Calculated properties

Within r2SCAN+U, Li23Mn11SbO36 in C2 is found to have a calculated density of 4.05 g/cm³ and an E_compound − E_competing phases of 12 meV atom⁻¹.